First-principles data

* clean InN(10-10) surface, neutral Zn atom on In's site, 1.61 nm² slab cell: r²SCAN+rVV10 q_Bader(Zn), first atomic layer 1.08 e, QTAIM charge of the Zn atom in the second atomic layer 1.15 e, q_Bader(Zn), third atomic layer 1.11 e, Bader charge of the Zn atom in the fourth atomic layer 1.13 e, net atomic charge of Zn from Bader analysis, sixth layer 1.13 e